crystal & space group & case & method & remark & result \\
\hline
CuAu-I ordered In0.5Ga0.5As & P-4m2 & substitutional Zr on the Ga site (Zr_Ga), In and Ga in alternate (001) planes (the real alloy is mostly random), charge +1, atom: As with 1 Ga at 2.49 Å, 1 Zr at 2.60 Å and 2 In at 2.66 Å, 2.6 Å from the defect & HSE06 ΔSCF on r2SCAN geometries & such values missed their lab check; one k-point can split like atoms by about 0.3 eV & As 3d core-level binding energy shift from the defect-free crystal 0.12 eV \\
AsGa & - & substitutional Sn on the As site (Sn_As), charge -1, atom: As with 4 Ga at 2.43 to 2.46 Å, 4.1 Å from the defect & r2SCAN ΔSCF & such values missed their lab check; one k-point can split like atoms by about 0.3 eV & As 3d core-level binding energy shift from the defect-free crystal -0.28 eV; As 3d BE shift due to initial-state effects, relative to the perfect lattice -0.27 eV; final-state contribution to the As 3d core-level shift relative to the perfect crystal -0.01 eV \\
Ge & - & Al-As pair (Al_Ge–As_Ge), at the measured lattice, charge 0, atom: As with 1 Al at 2.48 Å and 3 Ge at 2.48 Å, part of the defect & PBEsol ΔSCF on r2SCAN geometries & such values missed their lab check; one k-point can split like atoms by about 0.3 eV; less sure, as charge may have moved towards the hole & As 3d XPS chemical shift vs. As on the Ge site (q = +1) -0.44 eV \\
HfO2 on GaAs(110) & - & As atom (bonded to 1 H at 1.51 Å and 3 Ga at 2.44 to 2.52 Å; 1.3 Å into the GaAs from the interface) in a stack & HSE06 ΔSCF & atoms' shifts narrowly missed their lab check; one small model of the interface & As 3d XPS peak shift toward higher binding energy from the average position inside the GaAs 0.64 eV \\
Al2O3 on As-terminated GaAs(001) & - & As atom (bonded to 4 Ga at 2.45 to 2.46 Å; 9.4 Å into the GaAs from the interface) in a stack & HSE06 ΔSCF & atoms' shifts narrowly missed their lab check; one small model of the interface & As 3d XPS peak shift toward higher binding energy from the average position inside the GaAs 0.00 eV \\
AlAs coherently grown on (001)-oriented GaAs & - & mean line of the regular As atoms inside the AlAs in a stack & HSE06 ΔSCF & one small model of the interface; includes this model's interface dipole & As 3d XPS peak shift toward higher binding energy from the average position inside the GaAs -0.09 eV \\
Si & - & As-N pair (As_Si–N_i), charge 0, atom: As with 4 Si at 2.38 to 2.76 Å, part of the defect & r2SCAN ΔSCF & such values missed their lab check; one k-point can split like atoms by about 0.3 eV & As 3d XPS chemical shift vs. As on the Si site (q = +1) -1.05 eV; initial-state contribution to the As 3d core-level shift relative to substitutional As on the Si site in charge state +1 -1.03 eV; As 3d XPS shift due to final-state effects (referenced to arsenic substituting for silicon in the +1 charge state) -0.02 eV \\
c-AsB & - & substitutional Si on the B site (Si_B), charge +1, atom: As with 3 B at 2.06 Å and 1 Si at 2.28 Å, 2.3 Å from the defect & HSE06 ΔSCF on r2SCAN geometries & such values missed their lab check & As 3d core-level binding energy shift from the defect-free crystal 0.62 eV \\
Al2O3 on In0.5Ga0.5As(110) & - & As atom (bonded to 2 Ga at 2.46 Å and 1 In at 2.67 Å; 2.5 Å from the defect's centre; 0.5 Å into the In0.5Ga0.5As from the interface) at a Ga dangling bond (backed by three As) (charge +1; 1.3 Å into the In0.5Ga0.5As from the interface) in a stack & HSE06 ΔSCF & atoms' shifts narrowly missed their lab check; one small model of the interface; the alloy is an ordered stand-in & shift in the arsenic 3d core-electron binding energy from its mean inside the pristine In0.5Ga0.5As 0.26 eV \\